DFT results

We ran transition-state theory on optB88-vdW//r²SCAN+rVV10 on (1,3-cyclohexadiene)(p-cymene)ruthenium adsorbed on a full inhibitor layer of acetic acid (bound by AcOH + OH* → C2H3O2* + H2O; 3.4 per nm²), less one molecule per cell, on a-SiO<sub>2</sub> with an OH site density of 4.1 sites/nm² (1.45 nm² supercell) (remark: not checked against measurements; one patch of a glass that a learned potential made; the slab has a lower form; with estimated vibrations) and found that its Arrhenius desorption activation energy of the intact molecule at 250 °C is 1.09 eV, its base-10 logarithm of the rate constant for desorption of the intact molecule in s⁻¹ at 150 °C is 5.9, its base-10 logarithm of the rate constant for desorption of the intact molecule in s⁻¹ at 250 °C is 8.4 and its base-10 logarithm of the rate constant for desorption of the intact molecule in s⁻¹ at 350 °C is 10.1.